Calculated properties

HSE06 gives Ga1 Rh7 [Fm-3m] (fixed Co7Ga cell) (remark: doubtful) an electronic density of states near the Fermi level (within about 0.2 eV) of 0.453 states/eV per atom. r²SCAN predicts that Al1 In1 S3 Se1 Zn1 [P1] has an ω_max(Γ) of the simulation cell of 441.3 cm-1 and a mixing energy relative to ZnInAlS4 and ZnInAlSe4 in the I-4 structure of 3.068 meV atom⁻¹. PBEsol gives Cd1 Cu2 Ge1 S1 Te3 [Cm] a volume per atom of 25.5 A^3/atom. MACE-MPA-0 (machine-learned potential) predicts that Cd1 In4 P4 Se1 [R3m] has a volume per atom of 27.2 A^3/atom. r²SCAN gives C2 Ti3 [R3m] a formation enthalpy of -0.87 eV per atom. HSE06 predicts that cubic TiAl3 (biaxial ε∥ = -0.5%, (001) plane) has a volume per atom of 15.4 A^3/atom. r²SCAN gives Hg6 Mg1 Se5 Te2 [R3m] (biaxial ε∥ = -2.4%, (0001) plane) (remark: without LO-TO splitting) a highest optical phonon frequency at Γ of 315 cm-1. HSE06+D3(BJ) predicts that Hf1 S5 Se1 Sn2 [Cm] has a computed energy gap of 1.33 eV. PBEsol gives Nb3 Zn1 [Pm-3m] (remark: without LO-TO splitting) a highest optical phonon frequency at Γ of 244 cm-1. r²SCAN gives Au2 Pd3 Sr1 [Cmmm] a computed energy gap of 0.00 eV. LDA predicts that Rh5Pd [P4/mmm] (remark: doubtful: it includes the strain energy of another functional's geometry) has a formation enthalpy of 0.04 eV per atom. PBEsol gives As2 Ga3 In2 P3 [R3m] a volume per atom of 23.2 A^3/atom.